{"formula": "short-circuited ZrB2/wz-Zn0.67Mg0.33O/ZrB2 heterostructure (B-terminated electrodes, all layers (0001)-oriented)", "case": "8 cation layers, cation-ordered alloy with the minority species in zigzag chains, AlB2-structured ZrB2 strained into lattice match with the film, sharp-interface monodomain model", "xc": "r2SCAN+rVV10", "remark": "not checked against measurements; carriers spilled into the film in r2SCAN+rVV10, so barriers and fields reflect a pinned band edge, not the interface", "out-of-plane E-field in the film (negative if depolarizing) [MV/cm]": 12.7}
{"formula": "Y–O bond cleavage by H3PO4 in the yttrium silicate cluster model Y(OH)2(H2O)-OSi(OH)3 in aqueous solution", "case": "3 extra explicit H2O, [etchant] = 1 M, incoming ligand coordinates to the metal first", "xc": "LC-ωPBE-D3(BJ)/SMD//B3LYP-D4", "remark": "this method missed its lab check; the change with temperature is unreliable; the metal has fewer neighbors than in many solids, so may react far more easily than its film; the metal may hold too few waters; ωB97M-V's barriers on metals are below measured ones; forms with a further bridge, which can be much lower, were left out", "log10 of the per-bond transition state theory rate in s⁻¹ at 80 °C in 1 M etchant": 6.7, "log10 of the per-bond transition state theory rate in s⁻¹ at 160 °C in 1 M etchant": 7.8}
{"formula": "α-cristobalite SiO2(101) with a single-silanol density of 4.9 nm⁻²", "case": "band of the antisymmetric Hf-N stretch of N bonded to two C and Hf (mixed with the rock of CH3 bonded to N; symmetric N-C stretch of CH3 bonded to N; one mode per cell) at the reacting site after the step Ge-O-H* + Hf(NMe2)4 → Ge-O-Hf(NMe2)3* + HNMe2 (earlier: GeCl4 binds at O-H and loses Cl as HCl, then H2O replaces the grafted group's Cl with OH, releasing HCl (three times)), 1.6 nm² surface cell", "xc": "GGA-PBEsol", "remark": "not checked against measurements; the product may have lower forms", "per-cell infrared absorption intensity for light polarized normal to the surface [km/mol]": 0.8}
{"formula": "amorphous In-Ga-Zn oxide (In:Ga:Zn = 4:2:3)", "case": "Zn atom (bonded to 4 O; 3.45 Å from the defect) at an O vacancy (charge 0; the missing O was bonded to 1 In, 1 Ga and 2 Zn; nearest metals Ga at 1.5 Å, Zn at 1.7 Å, Zn at 2.1 Å, In at 2.4 Å and Zn at 3.4 Å)", "xc": "r²SCAN", "remark": "not checked against measurements; a learned potential made the glass; with the core hole its sign may differ", "initial-state contribution to the Zn 1s binding energy shift from the average over Zn atoms in the defect-free film [eV]": -0.31, "initial-state ΔBE(Zn 1s) vs. the same atom without the defect [eV]": -0.06}
{"formula": "perovskite BaZrO3 with 4 Zr replaced by Sn in a supercell of 8 formula units", "case": "stress-free P42/mmc structure, one SQS configuration", "xc": "r2SCAN+rVV10", "remark": "not checked against measurements", "effective CN of Zr atoms": 6, "maximum Zr displacement from the ideal position [angstrom]": 0.00, "average Sn bond length [angstrom]": 2.069, "shortest Sn bond length [angstrom]": 2.058, "effective CN of Sn atoms": 6, "maximum Sn displacement from the ideal position [angstrom]": 0.00}
{"formula": "reaction CoCp(CO)2* → Co(cyclo[CCHCHCHCH])(CO)2* + H* on Co/Si-terminated CoSi(100) precovered with 14.1 Si per nm²", "case": "supercell area of 1.56 nm²", "xc": "harmonic transition-state theory on optB88-vdW//rev-vdW-DF2", "remark": "the same calculation in rev-vdW-DF2 missed its lab check on clean surfaces' barriers; the surface itself rearranges; the barrier may be too high, as the path starts above the reactants' lowest state; may be too fast, as any rise to the separated fragments isn't counted", "log10 of the forward rate constant in s⁻¹ at 200 °C": 0.4, "log10 of the forward rate constant in s⁻¹ at 300 °C": 2.8, "log10 of the forward rate constant in s⁻¹ at 400 °C": 4.5}
{"formula": "cubic Rh", "sg": "Fm-3m", "case": "F_Rh–O_i pair (with F off-center), supercell, N_sites = 108", "xc": "RPBE on rescaled r2SCAN geometries", "remark": "not checked against measurements; may include binding to the vacancy beside F; the interaction reaches far, so further shells and periodic images may matter", "binding energy of the lowest-energy configuration found (positive = attractive) [eV]": 1.179}
{"formula": "rock-salt TaC", "sg": "Fm-3m", "case": "niobium substitutional on tantalum", "xc": "GGA-PBEsol", "remark": "not checked against measurements", "one third of the trace of the isotropic elastic dipole tensor, Tr(P)/3 (positive if the defect expands the lattice) [eV]": 0.4}
{"formula": "clean (100) surface of platinum", "case": "recoil ejection of Pt from the surface, topmost Pt atom kicked along the outward surface normal, bonded by 8 Pt-Pt bonds, 1.23 nm² supercell, T = 0 K", "xc": "PBEsol on r2SCAN geometries", "remark": "the same calculation in r2SCAN missed its lab check on differences between elements' cohesive energies", "ΔE for removal of neutral Pt to infinity (all atoms frozen) [eV]": 7.46}
{"formula": "dissociation SiH2I2* → SiH2I* + I* on the mixed Ru/Si-terminated RuSi(110) surface (CsCl structure) precovered with 6.2 CO per nm²", "case": "supercell area of 0.97 nm²", "xc": "harmonic transition-state theory on r2SCAN+rVV10//rev-vdW-DF2", "remark": "the same calculation in rev-vdW-DF2 missed its lab check on clean surfaces' barriers; it may split as it lands; the saddle has no imaginary mode on a rigid slab", "log10 of the forward rate constant in s⁻¹ at 200 °C": -0.4, "log10 of the forward rate constant in s⁻¹ at 300 °C": 1.8, "log10 of the forward rate constant in s⁻¹ at 400 °C": 3.4}
{"formula": "reaction Si2H6* → SiH3SiH2* + H* on Si-terminated CoSi2(111) precovered with 2.7 Me-amd per nm²", "case": "1.49 nm² cell, Me-amd: N,N'-dimethylacetamidinate", "xc": "r2SCAN+rVV10//rev-vdW-DF2", "remark": "the same calculation in rev-vdW-DF2 missed its lab check on clean surfaces' barriers; the layer has a lower arrangement that the search missed", "activation energy from the adsorbed reactant [eV]": 0.75, "transition-state level on the energy profile, with the gas-phase reactant as zero [eV]": 0.30}
{"formula": "MoSi2(s) formation via MoCl5(g) + 13/3 SiH3Cl(g) → MoSi2(s) + 7/3 SiCl4(g) + 13/2 H2(g)", "xc": "rev-vdW-DF2", "remark": "this method missed its lab check, putting depositions too far uphill", "E_elec(products) − E_elec(reactants) [eV]": -5.23, "reaction Gibbs energy at 200 °C with all gaseous species at partial pressures of 1 bar [eV]": -6.64, "reaction Gibbs energy at 300 °C with all gaseous species at partial pressures of 1 bar [eV]": -6.89, "reaction Gibbs energy at 400 °C with all gaseous species at partial pressures of 1 bar [eV]": -7.15}
{"formula": "bare m-ZrO2(-111) surface", "case": "N atom (bonded to 2 C and Ta; one of 3 alike) of intact adsorbed Ta(NMe2)5, at a coverage of 0.75/nm²", "xc": "r2SCAN on r2SCAN+rVV10 geometries", "remark": "partly dissociated, with a bond stretched by over 18%", "ground-state q_Bader(N) [e]": -1.24, "Bader charge on N in the core-hole state, including the charge of the hole [e]": -1.19, "adsorbate's uptake of Bader electrons in response to core ionisation (overstates the charge transfer)": 0.18, "peak-to-peak variation of the initial-state nitrogen 1s shift among like atoms [eV]": 0.21}
{"formula": "MgZnO2", "sg": "Pmc21", "case": "interstitial Cl, an ordered alloy", "xc": "HSE", "remark": "a lower state may be missing; a further charge may be stable; the guest may have taken a host atom's site; this method missed its lab check", "maximum stable charge state [e]": 1, "minimum stable charge state [e]": -1}
{"formula": "SiMe3Cl adsorbed on bare 4H-SiC(11-20)", "case": "not dissociated, surface concentration 0.93E14 cm-2", "xc": "ωB97M-V//r2SCAN+rVV10", "remark": "the same calculation in r2SCAN+rVV10 missed its lab check; at best metastable, as a reacted form is lower in r2SCAN+rVV10", "binding energy to the surface (negative if bound) [eV]": -1.00}
{"formula": "monoclinic HfO2", "sg": "P21/c", "case": "La on Hf's site next to Zr on Hf's site, charge +1, spin 1, about C1 symmetry, nucleus: Zr with 7 O at 2.05 to 2.20 Å, part of the defect, 2.05 Å from the atom with the most spin", "xc": "r2SCAN on HSE06 geometries", "quadrupole interaction constant eQV_zz/h for zirconium-91 [MHz]": 10.7, "Voronoi atomic spin population ρ [electrons]": -0.023}
{"formula": "orthorhombic Si2CN4", "sg": "Aea2", "case": "boron interstitial", "xc": "r²SCAN", "remark": "this charge state isn't settled", "Bader charge of the B atom in charge state +3 [e]": 2.29}
{"formula": "wurtzite AlN", "sg": "P6_3mc", "case": "oxygen interstitial, net spin moment: 0 μB for charge 0, 1 μB for charge -1", "xc": "DD-r2SCAN", "remark": "one charge is never the lowest (negative U)", "trap level Et − Ev (-1/0) [eV]": 4.35, "trap depth Ec − Et (-1/0) [eV]": 2.30}
{"formula": "amorphous SiBCN with 8 at.% H (Si28B24N54C8H10 model)", "case": "one Xe atom, guest in the most stable position of one cell, its centre 2.94 Å from the nearest atom of the empty glass, nearest guest–host pair Xe–H at 2.95 Å", "xc": "PBE0-D3(BJ) on r2SCAN+rVV10 geometries", "remark": "not checked against measurements; the glass is a bond-switching model", "dissolution energy (referenced to the free gas, negative if favorable) [eV]": -0.59}
{"formula": "β-Si3N4(0001) with 6.0 NH2 and 6.0 NH per nm²", "case": "Cl atom (bonded to Nb; accepting 2 H bonds from N; one of 5 alike) of intact adsorbed NbCl5, coverage 0.67 per nm²", "xc": "r2SCAN ΔSCF on r2SCAN+rVV10 geometries", "remark": "not checked against measurements; less sure, as electrons probably drifted into a level that the hole pulls down", "ΔBE Cl 2p3/2 vs. gaseous NbCl5 reference averaged over 5 Cl atoms bonded to Nb [eV]": -2.76, "final-state component of the Cl 2p3/2 core-level shift (CLS) vs. Cl bonded to Nb in gas-phase NbCl5, mean of 5 such atoms [eV]": -1.11}
{"formula": "rutile GeO2", "case": "platinum substitutional on germanium, net spin moment: 1 μB for charge +1, 0 μB for charge 0", "xc": "DD-r2SCAN", "ΔQ in the one-dimensional configuration coordinate diagram (+1/0) [amu^½ Å]": 0.86, "maximum atomic displacement between charge states +1 and 0 [angstrom]": 0.06}
{"formula": "amorphous In-Zn oxide (In:Zn = 1:1)", "case": "O atom (bonded to 1 In and 3 Zn at 1.95 to 2.17 Å), defect-free, quenched sample 6", "xc": "r2SCAN with semicore states", "remark": "such values missed their lab check; a learned potential made the glass", "¹⁷O quadrupole coupling C_Q (eQV_zz/h) [MHz]": 2.79}
{"formula": "the aqueous cleavage of the Si-C bond of Si(OH)3-CH3 (a cluster model of a low-k organosilicate) by HF", "case": "2 further explicit waters, etchant at 1 mol/L, associative path", "xc": "LC-ωPBE-D3(BJ)/SMD//B3LYP-D4", "remark": "this method missed its lab check", "Gibbs free energy barrier at 25 °C (largest rise from the reactants or any preceding minimum) [kJ mol⁻¹]": 173.7, "log10 of the per-bond transition state theory rate in s⁻¹ at 25 °C in 1 M etchant": -17.6}
{"formula": "amorphous ternary oxide containing indium and gallium in a mole ratio of 1 to 1", "case": "In atom (bonded to 5 O; 2.80 Å from the defect) at interstitial H (charge +1; as a hydroxyl; nearest metals Ga at 2.4 Å, Ga at 2.4 Å, In at 2.8 Å, In at 2.9 Å and Ga at 3.0 Å)", "xc": "r²SCAN", "remark": "such values missed their lab check, which had only other elements; a learned potential made the glass; includes a lasting rearrangement of the glass", "C_Q(¹¹⁵In) [MHz]": 127, "asymmetry parameter η of the electric field gradient tensor": 0.81}
{"formula": "bare Ru(0001) substrate", "case": "ordered monolayer of the phosphonic acid C18H39O3P (R-PO(OH)2 → RPO3H* + ½ H2, R = octadecyl), 4.54 × 10¹⁴ molecules/cm², 2 per cell", "xc": "rev-vdW-DF2", "remark": "this kind of calculation missed its lab check; such tilts were far too large", "average tilt of the tails away from the perpendicular to the surface [deg]": 40.5}
{"formula": "amorphous InGaZnO4 generated with a cooling rate of 3 K/ps", "case": "O atom (bonded to 2 In and 2 Ga; 3.66 Å from the defect) at an O vacancy (charge +2; the missing O was bonded to 1 In, 1 Ga and 1 Zn; nearest metals In at 2.1 Å, Ga at 2.4 Å, Zn at 2.7 Å, Ga at 3.6 Å and Ga at 3.7 Å)", "xc": "r²SCAN", "remark": "not checked against measurements; a learned potential made the glass; includes a lasting rearrangement of the glass; without the cell's charged background, about 0.2 eV higher per unit of positive charge; with the core hole its sign may differ", "initial-state contribution to the O 1s binding energy shift from the average over O atoms in the defect-free film [eV]": 0.37, "initial-state ΔBE(O 1s) vs. the same atom without the defect [eV]": -0.35}
{"formula": "a free-standing (001) film of 6 cation layers cut from polar orthorhombic (Pca21) ZrO2", "case": "polar axis c, 1×2 cell, with 2 × (OH⁻ added on the positive face and H⁺ added on the negative face), doped with 2 Gd for Zr and 1 O vacancy per 53 Å² cell, dopants in the outermost cation layer at the polarization's positive face", "xc": "r2SCAN on r2SCAN+rVV10 geometries", "remark": "not checked against measurements; includes a lasting rearrangement of the host; sensitive to the arrangement of H", "change in E_vac(positive polar face) − E_vac(negative polar face) due to doping [eV]": 0.10}
{"formula": "breakdown of CCHCHC already adsorbed on Al-terminated Ni2Al3(10-11) into CHCHC* and adsorbed C", "xc": "harmonic transition-state theory on RPBE//rev-vdW-DF2", "log10 of the forward rate constant in s⁻¹ at 200 °C": -2.8, "log10 of the forward rate constant in s⁻¹ at 300 °C": 0.0, "log10 of the forward rate constant in s⁻¹ at 400 °C": 1.9, "log10 of the reverse rate constant in s⁻¹ at 300 °C, per site at unit coverages": -4.3}
{"formula": "hexagonal wurtzite Al0.67Sc0.33N(0001) slab between the Ti-terminated (111) surfaces of two TiN electrodes shorted together", "case": "8 cation planes thick, ordered alloy with zigzag chains of the rarer cation, rock-salt TiN strained to fit the film, abrupt single-domain model, with 1/3 H added for each outermost cation at its top interface, polarized away from the top interface", "xc": "LDA on r2SCAN+rVV10 geometries", "remark": "not checked against measurements; the electrode is strained by up to 5.6%", "shift in the top-electrode electron injection barrier, referenced to the stoichiometric interface [eV]": 0.03}
{"formula": "the aqueous cleavage of the Si-Si bond of Si(OH)3-SiH2BH3⁻ (a cluster model of boron-doped silicon) by OH⁻", "case": "3 further explicit waters, etchant at 1 mol/L, associative path", "xc": "PBE0-D3(BJ)/SMD//B3LYP-D4", "remark": "this method missed its lab check; continuum solvation is poor at so high a charge", "Gibbs free energy barrier at 25 °C (largest rise from the reactants or any preceding minimum) [kJ mol⁻¹]": 84.5, "log10 of the per-bond transition state theory rate in s⁻¹ at 25 °C in 1 M etchant": -2.0}
{"formula": "interfacial Si dangling bond with two Si and one Ge neighbours at SiO2 on Si0.5Ge0.5(001) coherently strained to Si", "case": "0.8 Å into the Si0.5Ge0.5 from interface 2, total charge 0, reaction: Si• + HCl → Si-Cl + H", "xc": "HSE", "remark": "one path at one site in one model; a route with other bond changes is lower; the released atom ends up bonded, not free; not checked against measurements", "energy at the top of the minimum-energy path relative to the unreacted neutral dangling bond and isolated HCl [eV]": 1.84}
{"formula": "HfSiO4/Si(001) stack", "case": "Si atom (bonded to 1 O at 1.78 Å and 2 Si at 2.36 to 2.37 Å; 0.0 Å from the defect's centre; 0.3 Å into the Si from the interface) at a Si dangling bond (backed by two Si and one O) (charge -1; 0.3 Å into the Si from the interface) in a stack", "xc": "r2SCAN ΔSCF on HSE06 geometries", "remark": "atoms' shifts narrowly missed their lab check; one small model of the interface; the frozen core made Si's shifts 12% too large in test molecules", "Si 2p BE shift vs. the same atom without the defect [eV]": -1.49}